Simulation summary

1. the gas-phase reaction [Zr(vinyl)4]2 → 2 Zr(vinyl)4: ωB97M-V//PBE0-D3(BJ) (remark: not checked against measurements) reaction enthalpy for dissociation at 298 K 81.2 kJ/mol, ΔG (298 K, 1 bar) 10 kJ/mol, ΔG (500 K, 1 bar) -35 kJ/mol
2. cubic N1 Zr1 [Fm-3m, cubic], vacancy-assisted Bi migration, replacing nitrogen, with a nitrogen-site vacancy as its partner: optB86b-vdW on r2SCAN geometries (remark: not checked against measurements; activation energies built on it missed their lab check) migration energy for three-dimensional diffusion 3.09 eV, E<sub>saddle</sub>,max (solute hops) − E<sub>min</sub> (solute–vacancy pair) 2.56 eV
3. clean anatase TiO<sub>2</sub>(101), surface Ti atom (bonded to 5 O, and to O of the adsorbate; 0.8 Å below the adsorbate-free surface's top heavy atom) beside intact adsorbed O3, coverage 0.86 × 10¹⁴ cm⁻²: HSE06 ΔSCF on r2SCAN+rVV10 geometries (remark: less sure for a transition metal in a compound) Ti 2p3/2 chemical shift referenced to the substrate's own Ti 2p3/2 line -0.06 eV
4. α-Al<sub>2</sub>O<sub>3</sub>, Na dopant on an Al site (Na<sub>Al</sub>), charge 0, spin 1, about C1 symmetry, nucleus: O with 3 Al at 1.87 to 1.96 Å and 1 Na at 2.11 Å, with the most spin, mean of 2 alike: PBEsol on HSE06 geometries isotropic ¹⁷O hyperfine constant A<sub>iso</sub> -13.7 MHz, anisotropic ¹⁷O hyperfine coupling constant b (A∥ = a + 2b) -38.1 MHz, nuclear quadrupole coupling constant of ¹⁷O -6.83 MHz, local spin population from Voronoi analysis 0.477 electrons
5. amorphous indium gallium zinc oxide with an atomic ratio of In:Ga:Zn = 3:1:1, O atom (bonded to 4 In; 2.68 Å from the defect) at an O vacancy holding two H (charge +2; as one H on metal and a hydroxyl; the missing O was bonded to 3 In and 1 Zn; nearest metals In at 2.1 Å, In at 2.2 Å, Zn at 2.7 Å, In at 2.7 Å and Zn at 2.9 Å): HSE06 on r2SCAN geometries (remark: such values missed their lab check; a learned potential made the glass) C_Q(¹⁷O) 2.97 MHz
6. decomposition of CH<sub>3</sub>CHC* into CH<sub>2</sub>CHC* and H* over the Mo/Si-terminated (110) facet of MoSi<sub>2</sub> in its tetragonal phase: optB88-vdW//rev-vdW-DF2 (remark: the same calculation in rev-vdW-DF2 missed its lab check) E<sub>TS</sub> − E<sub>IS</sub>, with the adsorbed reactant as initial state 0.82 eV
7. monoclinic Ga<sub>2</sub>O<sub>3</sub>, complex of a Mg dopant on a Ga site and a C dopant on an O site (Mg<sub>Ga</sub>–C<sub>O</sub>), charge state 0, S = 1/2, at the O site coordinated by 3 Ga (mean bond length 1.91 Å) and the Ga site coordinated by 6 O (mean bond length 2.00 Å), approximately C1 symmetry: DD-PBE0 on HSE06 geometries total net spin on carbon atoms 0.71 electrons, total net spin on gallium atoms 0.04 electrons, total net spin on magnesium atoms 0.03 electrons, total net spin on oxygen atoms 0.22 electrons
8. amorphous gallium-zinc oxide (5:1 Ga:Zn), Ga atom (bonded to 4 O; to 5 O without the defect; 3.69 Å from the defect) at an O vacancy with one H 3.9 Å away (charge -1; as H on metal; the missing O was bonded to 2 Ga and 2 Zn; the metals nearest to the vacant site are Ga at 1.4 Å, Ga at 1.7 Å, Ga at 2.1 Å, Ga at 3.0 Å and Ga at 3.6 Å): r²SCAN (remark: not checked against measurements; a learned potential made the glass; metals trap two of the electrons; without the cell's charged background, about 0.2 eV higher per unit of positive charge; with the core hole its sign may differ) Ga 1s binding energy shift without final-state effects, relative to the Ga average in the defect-free film 0.42 eV, Ga 1s binding energy shift in the initial-state approximation, relative to the same atom without the defect 0.23 eV